r2SCAN (VASP, relaxed) run on P substituting for Si in plane 5 (site 1, 4 Si neighbors) at the a-Ti0.33Si0.67/Si interface, sample 1 finished: impurity segregation energy from the bulk = -0.35 eV, ΔSBH for electrons = -0.998 eV, added volume ΔV from the dopant = -0.693 Å3
PET-MAD (a learned potential, unrelaxed) run on Sb for Si in plane 1 (site 1, with 2 Ge and 2 Si as neighbours) at a contact of amorphous Ti0.33(Si,Ge)0.67 on Si0.5Ge0.5, sample 2 finished: impurity segregation energy from the bulk = -0.44 eV
r2SCAN (our DFT code, free layers: 2, k points: 12, layers: 4, spin orbit: False, vacuum ang: 18) run on O2 on the Pt(111) surface with 1/4 monolayer of preadsorbed oxygen finished: O2 dissociation energy barrier ΔE‡ = 0.57 eV, O2 adsorption energy (dissociative) = -1.11 eV, φ of the starting surface before O2 is added = 5.86 eV
kinetic Monte Carlo on the mean of r2SCAN and BEEF-vdW run on oxygen on Pt_ML/Ir(111) exposed to 3 L O2 at 350 K finished: O* coverage = 0.00 ML
the mean of r2SCAN and BEEF-vdW run on O/Cu(1 ML)/Rh(111) finished: O adsorption energy at 1/4 ML coverage = -1.95 eV, energy of adsorption of additional oxygen from 1/4 up to 1/2 monolayer coverage = -0.84 eV, differential O chemisorption energy (1/2 → 1 ML) = 0.6 eV, change in surface work function upon adsorption of 1/4 ML = 0.89 eV, surface-normal vibrational wavenumber of O at 1/4 ML = 427 cm⁻¹, surface–subsurface layer swap energy with adsorbed O = 0.018 eV atom⁻¹
r2SCAN run on Σ11(332) GB in Mo with interstitial C at site 3 and substitutional C and S at the expanded and compressed sites, respectively finished: grain boundary expansion = 1.57 angstrom, area-specific resistance (ASR) = 1.413 fΩ m²
HSE06 with spin–orbit coupling run on As for Si in plane 1 (site 1, with 4 Si as neighbours) at a contact of amorphous Ti0.33Si0.67 on Si, sample 3 finished: impurity segregation energy from the bulk = -0.78 eV, ΔSBH for electrons = -0.360 eV
r2SCAN (VASP, relaxed) run on B for Si in plane 4 (site 2, with 4 Si as neighbours) at a contact of amorphous Ti0.50Si0.50 on Si, sample 10 finished: impurity segregation energy from the bulk = -0.3 eV, ΔSBH for electrons = 0.801 eV, added volume ΔV from the dopant = -11.4 Å3
r2SCAN (VASP, relaxed, arrangements: 6, cutoff ev: 600, force limit: 0.015, mesh: 3) run on Ge hopping along O-Sn(for Si⁴⁺)-O at a Si(110)/SiO2 interface, model D (around 16: Si-O-Si 129° and 152°) at +2.0% strain finished: formation energy E_f relative to the atom in bulk crystalline Si = 1.15 eV
CCSD(T) at the basis limit run on insertion of GaF into the H3Si–F bond finished: insertion barrier ΔE‡ = 145.73 kJ mol⁻¹, ΔE_r = 44.63 kJ mol⁻¹
HSE06 (CP2K, on a learned potential's structure, mesh: 2) run on Pb hopping along O-Ge(for Si⁴⁺)-O at a Si(111)/SiO2 interface, model A (around 1: Si-O-Si 117° and 117°) finished: formation energy E_f relative to the atom in bulk crystalline Si = 0.28 eV
r2SCAN run on Cu Σ19(331) GB with S substituting for Cu at the open site in the 2× supercell finished: segregation energy normalised per defect = -0.74 eV, interfacial energy of the grain boundary = 0.49 J/m², grain boundary expansion = 0.760 angstrom, area-specific resistance (ASR) = 0.658 fΩ m²
PET-MAD (a learned potential) run on Cu Σ9(114) GB (structure 2) + O_i (site 1) finished: segregation energy normalised per defect = -0.96 eV, interfacial energy of the grain boundary = 0.17 J/m², grain boundary expansion = 0.391 angstrom
MP2 (PySCF) run on the insertion of SiHF into H3C-SiH3 finished: ΔE_ST of the inserting species = 146.61 kJ mol⁻¹
r2SCAN (our DFT code, on VASP's structure) run on In for Si in the film (site 1, with 4 Ti and 3 Si as neighbours) at a contact of amorphous Ti0.50Si0.50 on Si, sample 3 finished: impurity segregation energy from the bulk = -0.64 eV, ΔSBH for electrons = 0.07 eV
PET-MAD (a learned potential, grain ang: 16, relaxed ang: 11) run on Ru grain boundary on (10-11) with interstitial hole 1 occupied by O finished: segregation energy normalised per defect = -1.13 eV, interfacial energy of the grain boundary = -0.97 J/m², grain boundary expansion = 0.572 angstrom
LDA (SIESTA, on a learned potential's structure, basis: double-ζ polarised, transmission mesh ang: 130) run on Cu Σ5(100) twist boundary with V_Cu at the loose site and V_Cu at the tight site finished: area-specific resistance (ASR) = 0.227 fΩ m²
r2SCAN run on Σ9(221) CSL boundary in Rh with C inserted interstitially at site 1 finished: segregation energy normalised per defect = -0.0800 eV, grain boundary expansion = 0.394 angstrom
the mean of r2SCAN and BEEF-vdW run on O2 on pristine Ni(111) finished: O2 dissociation energy barrier ΔE‡ = 0.00 eV, O2 adsorption energy (dissociative) = -4.30 eV, φ of the starting surface before O2 is added = 5.06 eV
r2SCAN (VASP, on a learned potential's structure, cutoff ev: 450, mesh ang: 32, semicore: True) run on Ru grain boundary on (10-14) with interstitial hole 1 occupied by S finished: segregation energy normalised per defect = -2.67 eV
the mean of r2SCAN and BEEF-vdW run on O2 on the Ta(110) surface with 1/2 monolayer of preadsorbed oxygen finished: O2 dissociation energy barrier ΔE‡ = 0.00 eV, O2 adsorption energy (dissociative) = -8.49 eV, φ of the starting surface before O2 is added = 4.95 eV
r2SCAN (VASP, unrelaxed, k points: 2, spin orbit: False) run on a-Ti0.50(Si,Ge)0.50/Si0.5Ge0.5 (contact sample 10, dopant: In on Ge, plane 4, site 3, NN: 2 Ge, 2 Si) finished: impurity segregation energy from the bulk = -0.28 eV, ΔSBH for electrons = 0.603 eV
LDA (CP2K, unrelaxed, basis: double-ζ polarised, grid ry: 600, mesh ang: 28, reach ang: 12, transmission mesh ang: 130) run on Ru(10-12) GB finished: area-specific resistance (ASR) = 0.554 fΩ m²
r2SCAN (VASP, free layers: 2, k points: 12, layers: 4) run on O/Mo(110) at -2% strain finished: O adsorption energy at 1/4 ML coverage = -4.39 eV, energy of adsorption of additional oxygen from 1/4 up to 1/2 monolayer coverage = -4.04 eV, differential O chemisorption energy (1/2 → 1 ML) = -3.46 eV
r2SCAN (VASP, relaxed, spin orbit: False, test path: True) run on interfacial Se migration in Si(001)/SiO2 at ε = -0.2% (model A, O–Si⁴⁺–O path around site 21, θ(Si–O–Si) = 144° and 139°) finished: migration barrier E_m = 0.88 eV
HSE06 run on Ge hopping along Si¹⁺-O-C(for Si²⁺) at a Si(110)/SiO2 interface, model A (across 10: Si-O-Si 139°) at +4.2% strain finished: final-state energy relative to the initial state of the hop = -1.21 eV, migration barrier E_m = 1.81 eV
HSE06 with spin–orbit coupling run on Sb-for-Si substitution in layer 4 of a-Ni0.50(Si,Ge)0.50/Si0.5Ge0.5 interface sample 4 (site 1, NN: 1 Ge + 3 Si) finished: impurity segregation energy from the bulk = -0.75 eV, ΔSBH for electrons = -0.780 eV
r2SCAN run on Ga for Si in plane 1 (site 1, with 1 Ge and 3 Si as neighbours) at a contact of amorphous Ti0.33(Si,Ge)0.67 on Si0.5Ge0.5, sample 3 finished: added volume ΔV from the dopant = 0.920 Å3, E_res after dopant removal = 0.00058 eV, size of the volume change retained after the dopant is taken out = 0.18 Å3
LDA (CP2K, on a learned potential's structure) run on Σ7(123) grain boundary in Ir (structure 2) with Si at interstitial site 3 finished: area-specific resistance (ASR) = 0.759 fΩ m²
a tunnelling model on HSE06 with spin–orbit coupling run on substitutional Ga on Si site 4 (2 Ti and 4 Si neighbors) in layer 2 of the a-Ti0.50Si0.50/Si interface (sample 9) finished: decimal logarithm of the specific contact resistivity in ohm cm² = -8.24
ωB97M-V (Psi4) run on formation of H3CH2Si–GaH–NH2 from GaH and H3CH2Si–NH2 by insertion finished: insertion barrier ΔE‡ = 83.43 kJ mol⁻¹
r2SCAN (VASP, unrelaxed, k points: 4, spin orbit: False) run on Sn substituting for Si in plane 2 (site 2, 4 Si neighbors) at the a-Ti0.33Si0.67/Si interface, sample 4 finished: impurity segregation energy from the bulk = -0.02 eV, ΔSBH for electrons = -0.012 eV